Within rev-vdW-DF2, GaS multilayer (N = 4) with stacking sequence (AbbA)(BaaB)(AccA)(CaaC) (stacking listed bottom to top, anions in uppercase) (remark: not checked against measurements) is found to have a mean electrostatic potential at the atomic positions in layer 2 referenced to that in layer 1 (bottom layer counted first) of 7.5 mV, a mean electrostatic potential at the atomic positions in layer 3 referenced to that in layer 2 (bottom layer counted first) of -16.6 mV and a mean electrostatic potential at the atomic positions in layer 4 referenced to that in layer 3 (bottom layer counted first) of -7.6 mV.

a 5-layer stack of H-MoTe2 in AbA CaC AbA BcB CaC stacking (stacking listed bottom to top, anions in uppercase) was studied in LDA (remark: not checked against measurements), where its mean electrostatic potential at the atomic positions in layer 2 referenced to that in layer 1 (bottom layer counted first) equals 75.6 mV, its mean electrostatic potential at the atomic positions in layer 3 referenced to that in layer 2 (bottom layer counted first) equals -65.1 mV, its mean electrostatic potential at the atomic positions in layer 4 referenced to that in layer 3 (bottom layer counted first) equals -69.1 mV and its mean electrostatic potential at the atomic positions in layer 5 referenced to that in layer 4 (bottom layer counted first) equals -79.9 mV.